GdSeO3F (P-1) by DFT-r2SCAN → E_f -2.52 eV atom⁻¹